Relaxed structures from a DFT study of the etch step NF3(g) → F (on 1 Ge) + NF2 (on 1 O) (NF3 breaking its N-F bond) on bare rutile GeO2(110)

They can include metastable forms, forms that only their symmetry keeps from distorting, and reference structures, such as a clean host or a free molecule. Many lattices were held, and may come from another functional. Learned potentials proposed many of the starting structures, and made any amorphous part.

A slab (3 F, 48 Ge, 1 N and 96 O atoms), relaxed in r2SCAN+rVV10 with the first 72 atoms held:
148
Lattice="10.6193 0 0 3.3333 10.0826 0 0 0 27.5" pbc="T T F"
O 6.471 0.84 6
O 8.796 2.521 6
O 11.121 4.201 6
O 2.828 5.881 6
O 5.153 7.562 6
O 7.478 9.242 6
Ge 5.308 0 7.066
Ge 7.633 1.681 7.066
Ge 9.959 3.361 7.066
Ge 12.284 5.041 7.066
Ge 3.99 6.722 7.066
Ge 6.316 8.402 7.066
O 8.778 0.096 7.162
O 4.163 1.584 7.163
O 11.103 1.776 7.162
O 6.489 3.264 7.163
O 2.809 3.457 7.162
O 8.814 4.944 7.163
O 5.135 5.137 7.162
O 11.139 6.625 7.163
O 7.46 6.818 7.162
O 2.846 8.305 7.163
O 9.786 8.498 7.162
O 5.171 9.986 7.163
Ge 10.618 0 7.459
Ge 2.324 1.68 7.459
Ge 4.649 3.361 7.459
Ge 6.975 5.041 7.459
Ge 9.3 6.722 7.459
Ge 11.626 8.402 7.459
O 6.47 0.84 8.44
O 8.796 2.52 8.44
O 11.121 4.2 8.44
O 2.827 5.881 8.44
O 5.153 7.561 8.44
O 7.478 9.242 8.44
O 10.617 0 9.256
O 2.323 1.68 9.256
O 4.649 3.361 9.256
O 6.974 5.041 9.256
O 9.299 6.722 9.256
O 11.625 8.402 9.256
Ge 6.47 0.84 10.282
Ge 8.795 2.52 10.282
Ge 11.121 4.2 10.282
Ge 2.827 5.881 10.282
Ge 5.152 7.561 10.282
Ge 7.478 9.242 10.282
O 8.347 0.692 10.391
O 4.593 0.988 10.39
O 10.672 2.372 10.391
O 6.918 2.668 10.39
O 2.378 4.053 10.391
O 9.244 4.349 10.39
O 4.704 5.733 10.391
O 11.569 6.029 10.39
O 7.029 7.413 10.391
O 3.275 7.71 10.39
O 9.355 9.094 10.391
O 5.601 9.39 10.39
Ge 1.161 0.84 10.512
Ge 3.486 2.52 10.512
Ge 5.811 4.201 10.512
Ge 8.137 5.881 10.512
Ge 10.462 7.562 10.512
Ge 12.788 9.242 10.512
O 10.617 -0.001 11.677
O 2.323 1.68 11.677
O 4.649 3.36 11.677
O 6.974 5.041 11.677
O 9.3 6.721 11.677
O 11.625 8.402 11.677
O 11.119 4.2 12.249
O 6.471 0.842 12.25
O 8.795 2.521 12.252
O 2.827 5.882 12.25
O 5.152 7.562 12.252
O 7.477 9.242 12.251
Ge 5.308 0.001 13.414
Ge 7.634 1.682 13.423
Ge 9.955 3.36 13.423
Ge 12.283 5.041 13.412
Ge 3.99 6.722 13.417
Ge 6.315 8.402 13.417
O 8.74 0.147 13.539
O 4.2 1.532 13.539
O 11.066 1.828 13.539
O 6.524 3.214 13.54
O 2.772 3.509 13.538
O 8.85 4.895 13.541
O 5.096 5.19 13.539
O 11.176 6.574 13.539
O 7.422 6.87 13.539
O 2.882 8.253 13.539
O 9.748 8.551 13.538
O 5.208 9.934 13.538
Ge 10.617 0 13.646
Ge 2.323 1.68 13.646
Ge 4.648 3.361 13.647
Ge 6.973 5.041 13.648
Ge 9.299 6.723 13.647
Ge 11.624 8.402 13.646
O 6.465 0.84 14.673
O 8.792 2.52 14.683
O 11.126 4.205 14.669
O 2.827 5.881 14.675
O 5.153 7.562 14.678
O 7.478 9.242 14.676
O 2.327 1.679 15.491
O 4.647 3.363 15.495
O 6.967 5.046 15.493
O 9.296 6.731 15.493
O 11.623 8.399 15.492
O 3.334 10.077 15.49
Ge 6.468 0.84 16.47
Ge 8.795 2.521 16.496
Ge 11.12 4.207 16.466
Ge 2.827 5.883 16.472
Ge 5.152 7.562 16.474
Ge 7.476 9.243 16.473
O 10.642 2.427 16.739
O 9.283 4.306 16.735
O 8.306 0.738 16.752
O 4.627 0.937 16.775
O 6.951 2.614 16.773
O 2.34 4.107 16.773
O 4.665 5.786 16.78
O 11.608 5.981 16.774
O 6.99 7.467 16.781
O 3.312 7.66 16.777
O 9.315 9.148 16.779
O 5.637 9.341 16.776
Ge 1.159 0.842 16.857
Ge 3.484 2.523 16.867
Ge 5.811 4.199 16.869
Ge 8.138 5.879 16.865
Ge 10.46 7.563 16.868
Ge 12.783 9.244 16.861
O 10.61 0.008 17.934
O 2.315 1.686 17.939
O 4.646 3.361 17.943
O 6.979 5.035 17.94
O 9.301 6.718 17.94
O 11.623 8.406 17.941
F 8.891 2.555 18.997
F 10.582 3.867 19.409
N 10.234 2.528 19.543
F 9.963 2.435 20.86

A slab (3 F, 48 Ge, 1 N and 96 O atoms), relaxed in r2SCAN+rVV10 with the first 72 atoms held:
148
Lattice="10.6193 0 0 3.3333 10.0826 0 0 0 27.5" pbc="T T F"
O 6.471 0.84 6
O 8.796 2.521 6
O 11.121 4.201 6
O 2.828 5.881 6
O 5.153 7.562 6
O 7.478 9.242 6
Ge 5.308 0 7.066
Ge 7.633 1.681 7.066
Ge 9.959 3.361 7.066
Ge 12.284 5.041 7.066
Ge 3.99 6.722 7.066
Ge 6.316 8.402 7.066
O 8.778 0.096 7.162
O 4.163 1.584 7.163
O 11.103 1.776 7.162
O 6.489 3.264 7.163
O 2.809 3.457 7.162
O 8.814 4.944 7.163
O 5.135 5.137 7.162
O 11.139 6.625 7.163
O 7.46 6.818 7.162
O 2.846 8.305 7.163
O 9.786 8.498 7.162
O 5.171 9.986 7.163
Ge 10.618 0 7.459
Ge 2.324 1.68 7.459
Ge 4.649 3.361 7.459
Ge 6.975 5.041 7.459
Ge 9.3 6.722 7.459
Ge 11.626 8.402 7.459
O 6.47 0.84 8.44
O 8.796 2.52 8.44
O 11.121 4.2 8.44
O 2.827 5.881 8.44
O 5.153 7.561 8.44
O 7.478 9.242 8.44
O 10.617 0 9.256
O 2.323 1.68 9.256
O 4.649 3.361 9.256
O 6.974 5.041 9.256
O 9.299 6.722 9.256
O 11.625 8.402 9.256
Ge 6.47 0.84 10.282
Ge 8.795 2.52 10.282
Ge 11.121 4.2 10.282
Ge 2.827 5.881 10.282
Ge 5.152 7.561 10.282
Ge 7.478 9.242 10.282
O 8.347 0.692 10.391
O 4.593 0.988 10.39
O 10.672 2.372 10.391
O 6.918 2.668 10.39
O 2.378 4.053 10.391
O 9.244 4.349 10.39
O 4.704 5.733 10.391
O 11.569 6.029 10.39
O 7.029 7.413 10.391
O 3.275 7.71 10.39
O 9.355 9.094 10.391
O 5.601 9.39 10.39
Ge 1.161 0.84 10.512
Ge 3.486 2.52 10.512
Ge 5.811 4.201 10.512
Ge 8.137 5.881 10.512
Ge 10.462 7.562 10.512
Ge 12.788 9.242 10.512
O 10.617 -0.001 11.677
O 2.323 1.68 11.677
O 4.649 3.36 11.677
O 6.974 5.041 11.677
O 9.3 6.721 11.677
O 11.625 8.402 11.677
O 2.83 5.871 12.246
O 7.477 9.245 12.246
O 6.482 0.859 12.257
O 8.804 2.513 12.274
O 11.105 4.183 12.256
O 5.15 7.57 12.252
Ge 5.321 0.002 13.397
Ge 12.27 5.037 13.397
Ge 3.988 6.72 13.418
Ge 6.321 8.399 13.418
O 8.74 0.135 13.541
O 4.189 1.532 13.547
Ge 7.658 1.697 13.485
O 6.524 3.223 13.539
Ge 9.931 3.349 13.484
O 2.77 3.497 13.549
O 5.097 5.195 13.525
O 11.175 6.574 13.531
O 7.421 6.873 13.537
O 2.882 8.247 13.524
O 9.75 8.548 13.533
Ge 2.326 1.678 13.627
O 11.085 1.82 13.569
Ge 4.655 3.366 13.604
O 8.845 4.904 13.551
Ge 9.299 6.723 13.646
Ge 11.624 8.397 13.647
O 5.215 9.94 13.55
Ge 13.943 10.078 13.608
Ge 6.976 5.042 13.655
O 6.443 0.831 14.663
O 11.14 4.215 14.66
O 2.827 5.88 14.668
O 5.15 7.567 14.679
O 7.478 9.244 14.668
O 8.802 2.516 14.754
O 4.66 3.387 15.444
O 3.32 10.039 15.443
O 6.963 5.071 15.5
O 9.295 6.748 15.494
O 11.625 8.366 15.498
O 2.349 1.66 15.563
Ge 6.466 0.843 16.457
Ge 11.127 4.201 16.451
Ge 2.838 5.882 16.467
Ge 5.147 7.565 16.478
Ge 7.472 9.24 16.462
O 8.277 0.689 16.681
Ge 1.058 0.796 16.708
O 10.716 2.421 16.697
Ge 3.574 2.589 16.723
O 6.902 2.606 16.694
O 2.366 4.078 16.721
O 9.323 4.331 16.691
O 4.596 0.952 16.767
Ge 8.796 2.515 16.786
O 4.673 5.784 16.78
O 11.632 5.96 16.794
O 6.976 7.483 16.797
O 3.31 7.662 16.781
O 9.296 9.16 16.781
O 5.621 9.371 16.767
Ge 5.861 4.203 16.876
Ge 8.169 5.864 16.868
Ge 10.453 7.554 16.872
Ge 12.727 9.235 16.877
O 10.599 0.018 17.891
O 4.64 3.374 17.909
O 7.01 5.033 17.947
O 9.294 6.734 17.946
O 2.33 1.638 17.976
O 11.606 8.379 17.96
F 8.817 2.502 18.518
N 1.972 1.864 19.28
F 1.75 3.268 19.346
F 3.18 1.764 19.962

A slab (3 F, 48 Ge, 1 N and 96 O atoms), relaxed in r2SCAN+rVV10 with the first 72 atoms held:
148
Lattice="10.6193 0 0 3.3333 10.0826 0 0 0 27.5" pbc="T T F"
O 6.471 0.84 6
O 8.796 2.521 6
O 11.121 4.201 6
O 2.828 5.881 6
O 5.153 7.562 6
O 7.478 9.242 6
Ge 5.308 0 7.066
Ge 7.633 1.681 7.066
Ge 9.959 3.361 7.066
Ge 12.284 5.041 7.066
Ge 3.99 6.722 7.066
Ge 6.316 8.402 7.066
O 8.778 0.096 7.162
O 4.163 1.584 7.163
O 11.103 1.776 7.162
O 6.489 3.264 7.163
O 2.809 3.457 7.162
O 8.814 4.944 7.163
O 5.135 5.137 7.162
O 11.139 6.625 7.163
O 7.46 6.818 7.162
O 2.846 8.305 7.163
O 9.786 8.498 7.162
O 5.171 9.986 7.163
Ge 10.618 0 7.459
Ge 2.324 1.68 7.459
Ge 4.649 3.361 7.459
Ge 6.975 5.041 7.459
Ge 9.3 6.722 7.459
Ge 11.626 8.402 7.459
O 6.47 0.84 8.44
O 8.796 2.52 8.44
O 11.121 4.2 8.44
O 2.827 5.881 8.44
O 5.153 7.561 8.44
O 7.478 9.242 8.44
O 10.617 0 9.256
O 2.323 1.68 9.256
O 4.649 3.361 9.256
O 6.974 5.041 9.256
O 9.299 6.722 9.256
O 11.625 8.402 9.256
Ge 6.47 0.84 10.282
Ge 8.795 2.52 10.282
Ge 11.121 4.2 10.282
Ge 2.827 5.881 10.282
Ge 5.152 7.561 10.282
Ge 7.478 9.242 10.282
O 8.347 0.692 10.391
O 4.593 0.988 10.39
O 10.672 2.372 10.391
O 6.918 2.668 10.39
O 2.378 4.053 10.391
O 9.244 4.349 10.39
O 4.704 5.733 10.391
O 11.569 6.029 10.39
O 7.029 7.413 10.391
O 3.275 7.71 10.39
O 9.355 9.094 10.391
O 5.601 9.39 10.39
Ge 1.161 0.84 10.512
Ge 3.486 2.52 10.512
Ge 5.811 4.201 10.512
Ge 8.137 5.881 10.512
Ge 10.462 7.562 10.512
Ge 12.788 9.242 10.512
O 10.617 -0.001 11.677
O 2.323 1.68 11.677
O 4.649 3.36 11.677
O 6.974 5.041 11.677
O 9.3 6.721 11.677
O 11.625 8.402 11.677
O 6.472 0.841 12.25
O 11.12 4.199 12.249
O 2.827 5.881 12.249
O 5.153 7.561 12.25
O 7.478 9.242 12.249
O 8.796 2.52 12.251
Ge 5.309 0 13.414
Ge 7.635 1.681 13.42
Ge 9.957 3.359 13.422
Ge 12.283 5.04 13.413
Ge 3.99 6.721 13.415
Ge 6.316 8.401 13.416
O 8.741 0.146 13.539
O 4.201 1.532 13.535
O 11.067 1.827 13.54
O 6.525 3.213 13.537
O 2.773 3.508 13.537
O 8.851 4.894 13.538
O 5.097 5.189 13.537
O 11.177 6.574 13.535
O 7.423 6.87 13.537
O 2.883 8.253 13.535
O 9.749 8.55 13.536
O 5.209 9.933 13.536
Ge 2.324 1.679 13.645
Ge 4.649 3.36 13.646
Ge 6.974 5.04 13.647
Ge 9.3 6.722 13.646
Ge 11.625 8.401 13.646
Ge 13.951 10.081 13.645
O 6.467 0.84 14.673
O 8.793 2.519 14.68
O 11.126 4.204 14.671
O 2.828 5.882 14.673
O 5.153 7.562 14.675
O 7.478 9.242 14.674
O 2.33 1.674 15.491
O 4.65 3.359 15.493
O 6.97 5.043 15.492
O 9.299 6.727 15.491
O 11.627 8.397 15.491
O 3.336 10.074 15.491
Ge 6.471 0.838 16.469
Ge 8.796 2.52 16.489
Ge 11.122 4.204 16.469
Ge 2.829 5.881 16.47
Ge 5.154 7.56 16.472
Ge 7.479 9.241 16.471
O 10.642 2.423 16.738
O 9.284 4.302 16.737
O 8.309 0.737 16.754
O 4.63 0.935 16.775
O 6.955 2.613 16.775
O 2.343 4.104 16.767
O 4.668 5.784 16.773
O 11.61 5.978 16.772
O 6.994 7.464 16.773
O 3.315 7.658 16.774
O 9.318 9.145 16.772
O 5.639 9.338 16.776
Ge 1.161 0.84 16.858
Ge 3.487 2.52 16.866
Ge 5.814 4.198 16.868
Ge 8.141 5.877 16.864
Ge 10.463 7.561 16.866
Ge 12.786 9.242 16.862
O 10.613 0.006 17.936
O 2.317 1.685 17.939
O 4.648 3.36 17.941
O 6.981 5.035 17.938
O 9.303 6.717 17.938
O 11.625 8.404 17.939
F 8.957 2.584 19.072
F 10.687 3.879 19.338
N 10.31 2.55 19.555
F 10.104 2.534 20.889

A slab (3 F, 48 Ge, 1 N and 96 O atoms), relaxed in r2SCAN+rVV10 with the first 72 atoms held:
148
Lattice="10.6193 0 0 3.3333 10.0826 0 0 0 27.5" pbc="T T F"
O 6.471 0.84 6
O 8.796 2.521 6
O 11.121 4.201 6
O 2.828 5.881 6
O 5.153 7.562 6
O 7.478 9.242 6
Ge 5.308 0 7.066
Ge 7.633 1.681 7.066
Ge 9.959 3.361 7.066
Ge 12.284 5.041 7.066
Ge 3.99 6.722 7.066
Ge 6.316 8.402 7.066
O 8.778 0.096 7.162
O 4.163 1.584 7.163
O 11.103 1.776 7.162
O 6.489 3.264 7.163
O 2.809 3.457 7.162
O 8.814 4.944 7.163
O 5.135 5.137 7.162
O 11.139 6.625 7.163
O 7.46 6.818 7.162
O 2.846 8.305 7.163
O 9.786 8.498 7.162
O 5.171 9.986 7.163
Ge 10.618 0 7.459
Ge 2.324 1.68 7.459
Ge 4.649 3.361 7.459
Ge 6.975 5.041 7.459
Ge 9.3 6.722 7.459
Ge 11.626 8.402 7.459
O 6.47 0.84 8.44
O 8.796 2.52 8.44
O 11.121 4.2 8.44
O 2.827 5.881 8.44
O 5.153 7.561 8.44
O 7.478 9.242 8.44
O 10.617 0 9.256
O 2.323 1.68 9.256
O 4.649 3.361 9.256
O 6.974 5.041 9.256
O 9.299 6.722 9.256
O 11.625 8.402 9.256
Ge 6.47 0.84 10.282
Ge 8.795 2.52 10.282
Ge 11.121 4.2 10.282
Ge 2.827 5.881 10.282
Ge 5.152 7.561 10.282
Ge 7.478 9.242 10.282
O 8.347 0.692 10.391
O 4.593 0.988 10.39
O 10.672 2.372 10.391
O 6.918 2.668 10.39
O 2.378 4.053 10.391
O 9.244 4.349 10.39
O 4.704 5.733 10.391
O 11.569 6.029 10.39
O 7.029 7.413 10.391
O 3.275 7.71 10.39
O 9.355 9.094 10.391
O 5.601 9.39 10.39
Ge 1.161 0.84 10.512
Ge 3.486 2.52 10.512
Ge 5.811 4.201 10.512
Ge 8.137 5.881 10.512
Ge 10.462 7.562 10.512
Ge 12.788 9.242 10.512
O 10.617 -0.001 11.677
O 2.323 1.68 11.677
O 4.649 3.36 11.677
O 6.974 5.041 11.677
O 9.3 6.721 11.677
O 11.625 8.402 11.677
O 6.475 0.841 12.249
O 11.119 4.197 12.249
O 2.828 5.88 12.248
O 5.153 7.56 12.25
O 7.478 9.24 12.248
O 8.797 2.519 12.254
Ge 5.308 0 13.409
Ge 7.637 1.683 13.424
Ge 9.955 3.358 13.426
Ge 12.283 5.04 13.41
Ge 3.99 6.72 13.416
Ge 6.316 8.401 13.416
O 8.742 0.146 13.542
O 4.201 1.531 13.532
O 11.067 1.826 13.542
O 6.525 3.213 13.537
O 2.772 3.508 13.538
O 8.851 4.894 13.537
O 5.098 5.189 13.538
O 11.177 6.573 13.533
O 7.423 6.869 13.539
O 2.883 8.252 13.534
O 9.748 8.549 13.538
O 5.209 9.933 13.534
Ge 2.325 1.679 13.645
Ge 4.649 3.36 13.646
Ge 6.975 5.04 13.647
Ge 9.3 6.721 13.646
Ge 11.626 8.4 13.644
Ge 3.332 10.08 13.645
O 6.464 0.838 14.666
O 8.793 2.524 14.69
O 11.124 4.208 14.668
O 2.828 5.882 14.673
O 5.152 7.562 14.675
O 7.477 9.242 14.673
O 2.334 1.671 15.49
O 4.649 3.358 15.492
O 6.975 5.039 15.493
O 9.302 6.72 15.493
O 11.63 8.39 15.491
O 3.341 10.068 15.491
Ge 6.469 0.836 16.458
Ge 8.8 2.516 16.511
Ge 11.126 4.2 16.462
Ge 2.83 5.88 16.47
Ge 5.155 7.559 16.472
Ge 7.478 9.239 16.47
O 8.307 0.729 16.731
O 10.653 2.422 16.726
O 4.63 0.932 16.772
O 6.949 2.607 16.763
O 2.346 4.103 16.766
O 9.293 4.299 16.767
O 4.669 5.782 16.772
O 11.611 5.977 16.774
O 6.994 7.462 16.772
O 3.316 7.658 16.779
O 9.319 9.143 16.768
O 5.638 9.335 16.78
Ge 1.162 0.843 16.859
Ge 3.488 2.518 16.866
Ge 5.816 4.194 16.864
Ge 8.143 5.875 16.866
Ge 10.464 7.56 16.867
Ge 12.786 9.241 16.856
O 10.602 0.019 17.935
O 2.322 1.68 17.939
O 4.651 3.357 17.94
O 6.98 5.032 17.938
O 9.301 6.722 17.941
O 11.626 8.406 17.939
F 8.891 2.56 18.896
N 8.521 1.331 19.627
F 7.482 1.803 20.371
F 9.523 1.266 20.522
